{"formula": "Ge on Ir's site in amorphous Ir45Ta55", "case": "mean over sites", "xc": "RPBE on r²SCAN geometries", "remark": "not checked against measurements; a learned potential made the glass; only 2 sites gave a value; sites were chosen for an easy hop of the host's atom", "binding energy to a neighboring Ir vacancy (positive = attractive) [eV]": 0.13, "ΔE‡ for the hop into a neighboring Ir vacancy [eV]": 0.55}